| crystal | space group | functional | band gap by HSE06 [eV] |
|---|---|---|---|
| LiSi₂BO₆ | No. 1 | hybrid DFT (HSE06) | 7.55 |